{"formula": "SnSi5Ge6", "sg": "P3m1", "xc": "r2SCAN", "formation energy per atom [eV per atom]": 0.07}
{"formula": "CdZnO2", "sg": "P4/mmm", "xc": "rev-vdW-DF2", "formation energy per atom [eV per atom]": -1.08}
{"formula": "MgMnW2O8", "sg": "C2/m", "xc": "PBE+U", "formation energy per atom [eV per atom]": -2.31}
{"formula": "Ru2CoNiSi8", "sg": "C2/m", "xc": "PBE", "formation energy per atom [eV per atom]": -0.35}
{"formula": "MgZnSe2", "sg": "P3m1", "xc": "MACE-MPA-0 (machine-learned potential)", "formation energy per atom [eV per atom]": -0.98}
{"formula": "ordered SnSe1.5Te0.5", "case": "free-standing 2D crystal", "xc": "PBE", "formation energy per atom [eV per atom]": -0.26}
{"formula": "WReS3Se", "sg": "P3m1", "xc": "MACE-MPA-0 (machine-learned potential)", "remark": "doubtful: it includes the strain energy of another functional's geometry", "formation energy per atom [eV per atom]": -0.48}
{"formula": "TaWNi6", "sg": "P-6m2", "xc": "PBEsol", "formation energy per atom [eV per atom]": -0.22}
{"formula": "ordered Zr0.5Ti0.5N", "sg": "P-6m2", "xc": "revPBE", "remark": "doubtful: it includes the strain energy of another functional's geometry", "formation energy per atom [eV per atom]": -1.68}
{"formula": "Cs2Au2Br5I", "sg": "Fmm2", "xc": "PBEsol", "remark": "doubtful: it includes the strain energy of another functional's geometry", "formation energy per atom [eV per atom]": -0.99}
{"formula": "Co6GeSi2", "sg": "P-62m", "xc": "PBE", "formation energy per atom [eV per atom]": -0.23}
{"formula": "W3O5S4", "sg": "Amm2", "xc": "PBE", "remark": "doubtful: it includes the strain energy of another functional's geometry", "formation energy per atom [eV per atom]": -1.22}
{"formula": "Al2GaAs3", "sg": "P3m1", "xc": "PBEsol", "formation energy per atom [eV per atom]": -0.39}
{"formula": "Cr4Ir7Ge6", "sg": "Im-3m", "xc": "PBE", "formation energy per atom [eV per atom]": -0.15}
{"formula": "Mn3B", "sg": "Cmcm", "xc": "PBE", "remark": "doubtful", "formation energy per atom [eV per atom]": -0.30}
{"formula": "InAlAsSb", "sg": "R3m", "xc": "SevenNet-l3i5 (machine-learned potential)", "formation energy per atom [eV per atom]": -0.21}
{"formula": "Ti4CoAl7", "sg": "Imm2", "xc": "SevenNet-l3i5 (machine-learned potential)", "formation energy per atom [eV per atom]": -0.45}
{"formula": "NaLiBa2Bi2", "sg": "P-62m", "xc": "r2SCAN", "remark": "doubtful: it includes the strain energy of another functional's geometry", "formation energy per atom [eV per atom]": -0.97}
{"formula": "Hf2GeTiO8", "sg": "P-4m2", "xc": "MACE-MPA-0 (machine-learned potential)", "formation energy per atom [eV per atom]": -2.92}
{"formula": "Co2PdGe", "sg": "Fm-3m", "xc": "PBEsol", "formation energy per atom [eV per atom]": -0.05}
{"formula": "TiS (titanium monosulphide)", "sg": "R-3m", "xc": "PBE", "remark": "doubtful: it includes the strain energy of another functional's geometry", "formation energy per atom [eV per atom]": -1.35, "expt.": "TiS (P63/mmc): formation enthalpy -65 kcal/mol, or -1.41 eV/atom (298 K)"}
{"formula": "Hf2Sn2PtSe10", "sg": "P3m1", "xc": "SevenNet-0 (machine-learned potential)", "remark": "doubtful: it includes the strain energy of another functional's geometry", "formation energy per atom [eV per atom]": -0.75}
{"formula": "YSc2N3", "sg": "P-3m1", "xc": "PBEsol", "formation energy per atom [eV per atom]": -1.95}
{"formula": "NbMnPb2Si2", "sg": "C2/m", "xc": "SCAN", "remark": "doubtful: it includes the strain energy of another functional's geometry", "formation energy per atom [eV per atom]": 0.24}